[optB88-vdW] IrCoCuSi (F-43m), palladium at the copper position, site fraction 1/8: average DOS within approximately ±0.4 eV of the Fermi level = 0.755 states/eV per atom
[r²SCAN+rVV10] HfAuCu4 (F-43m), neutral Au vacancy, 24-atom cell: average DOS within approximately ±0.4 eV of the Fermi level = 0.437 states/eV per atom
[optPBE-vdW] MnFeSi2 (P4/mmm): average DOS within approximately ±0.4 eV of the Fermi level = 0.725 states/eV per atom
[r2SCAN meta-GGA] InAl5P3As3 (P3m1), tin at the aluminum position (site 4 of 5), 6.67% Sn-doped: average DOS within approximately ±0.4 eV of the Fermi level = 0.207 states/eV per atom
[DFT-LDA] Zr2Cu2GeSiP2 (P-4m2), neutral germanium-on-silicon antisite defect, 32-site supercell: average DOS within approximately ±0.4 eV of the Fermi level = 0.172 states/eV per atom
[DFT-LDA] Ca4LaY3Te8 (R-3m), selenium at the tellurium position (next to 3 Ca, 1 La and 2 Y), site fraction 1/16: average DOS within approximately ±0.4 eV of the Fermi level = 0.428 states/eV per atom
[HSE06 hybrid DFT] In3GaNAs3 (P1), lead at the gallium position, site fraction 1/4: average DOS within approximately ±0.4 eV of the Fermi level = 0.087 states/eV per atom
[WC] Mn4NiAuN2 (P-6m2): average DOS within approximately ±0.4 eV of the Fermi level = 0.634 states/eV per atom, DOS spin polarization near EF = -31.44 %, maximum spin magnetic moment on a single atom = 2.747 μ_B
[r2SCAN meta-GGA] Ti13Co2 (P-1), neutral titanium-site vacancy (site 2 of 7), 30-site supercell: average DOS within approximately ±0.4 eV of the Fermi level = 1.241 states/eV per atom
[r2SCAN meta-GGA] MnFe3Si4 (R3), Ga substituting for Si (next to 6 Fe, 1 Mn and 6 Si), 1 in 16: average DOS within approximately ±0.4 eV of the Fermi level = 0.492 states/eV per atom, DOS spin polarization near EF = -53.35 %, net magnetic moment of the simulation cell (spin only) = 22.08 μ_B, maximum spin magnetic moment on a single atom = 2.485 μ_B
[r²SCAN+rVV10+SOC] tetragonal Ta5Si3, lead at the silicon position (9-fold site), 16.7% Pb-doped: average DOS within approximately ±0.4 eV of the Fermi level = 0.359 states/eV per atom
[r²SCAN+SOC] Hf2Ti2Al3 (Cmmm), neutral Al-on-Ti antisite, 28-atom cell: average DOS within approximately ±0.4 eV of the Fermi level = 0.583 states/eV per atom
[r2SCAN meta-GGA] Ti3Ni (Imm2): average DOS within approximately ±0.4 eV of the Fermi level = 1.087 states/eV per atom
[HSE06 hybrid DFT] Hf2Zr3C2N3 (Cm), neutral nitrogen-site vacancy (site 2 of 3), 30-site supercell: average DOS within approximately ±0.4 eV of the Fermi level = 0.223 states/eV per atom
[r²SCAN+SOC] Hf2Ni9As (P4/mmm), bismuth at the arsenic position, site fraction 1/4: average DOS within approximately ±0.4 eV of the Fermi level = 0.430 states/eV per atom
[HSE06 hybrid DFT] HfCrCo (Amm2), neutral chromium-site vacancy (next to 2 Co, 4 Cr and 6 Hf), 36-site supercell: average DOS within approximately ±0.4 eV of the Fermi level = 0.605 states/eV per atom
[DFT-LDA] Sr2Rh4Sn3Sb (C222), gallium at the tin position (5-fold site), site fraction 1/9: average DOS within approximately ±0.4 eV of the Fermi level = 0.559 states/eV per atom
[HSE06 hybrid DFT] Co2PtCu5 (Cmmm), neutral Cu vacancy (next to 4 Co, 6 Cu and 2 Pt), 32-atom cell (remark: doubtful: the cells may be in different spin or electronic states, so their differences needn't come from the stated change): average DOS within approximately ±0.4 eV of the Fermi level = 0.245 states/eV per atom, DOS spin polarization near EF = -10.90 %, net magnetic moment of the simulation cell (spin only) = 16.66 μ_B, maximum spin magnetic moment on a single atom = 2.424 μ_B
[r2SCAN meta-GGA] Zr5SnGe2 (Fmmm), Ga substituting for Sn, 1 in 4: average DOS within approximately ±0.4 eV of the Fermi level = 0.906 states/eV per atom
[HSE06 hybrid DFT] CaPd2P2 (P2/m), neutral boron interstitial, 30-site supercell: average DOS within approximately ±0.4 eV of the Fermi level = 0.223 states/eV per atom
[r²SCAN+D3(BJ)] HfZr2Se2Te4 (Cm): average DOS within approximately ±0.4 eV of the Fermi level = 0.203 states/eV per atom
[r²SCAN+SOC] BaSr4Zn (P4/mmm), indium at the zinc position, site fraction 1/4: average DOS within approximately ±0.4 eV of the Fermi level = 1.141 states/eV per atom
[r2SCAN meta-GGA] NbPd5Al (P4/mmm), neutral Al interstitial, 28-atom cell: average DOS within approximately ±0.4 eV of the Fermi level = 0.582 states/eV per atom
[WC] LaRhAl11 (P-1), neutral rhodium self-interstitial, 26-site supercell: average DOS within approximately ±0.4 eV of the Fermi level = 0.393 states/eV per atom
[HSE12s] BaAg2In2 (Cmme), Zr substituting for Ba, 1 in 6: average DOS within approximately ±0.4 eV of the Fermi level = 0.544 states/eV per atom
[N12] LaRh2CoGa4 (R-3m), neutral rhodium self-interstitial, 32-site supercell: average DOS within approximately ±0.4 eV of the Fermi level = 0.534 states/eV per atom
[TPSS] WZnAl2 (I4/mmm), Ge substituting for Al, 1 in 18: average DOS within approximately ±0.4 eV of the Fermi level = 0.164 states/eV per atom
[WC] L12 TaIr3 (Pm-3m): average DOS within approximately ±0.4 eV of the Fermi level = 0.415 states/eV per atom
[r²SCAN+D3(BJ)] Y3TiGa12 (P4/mmm): average DOS within approximately ±0.4 eV of the Fermi level = 0.384 states/eV per atom
[r2SCAN meta-GGA] ZrTiPt2Si2 (Pmc21) (remark: doubtful: the average over energy may be far from the value at the Fermi level itself, and can even change the other way): average DOS within approximately ±0.4 eV of the Fermi level = 0.323 states/eV per atom
[rev-vdW-DF2] Hf4C3S (R-3m), neutral hydrogen interstitial, 32-site supercell: average DOS within approximately ±0.4 eV of the Fermi level = 0.245 states/eV per atom
[MS0] La6HfSc2 (Immm): average DOS within approximately ±0.4 eV of the Fermi level = 1.428 states/eV per atom, enthalpy of mixing ΔH_mix from the Immm end members La2Sc and La2Hf = 2.506 meV per atom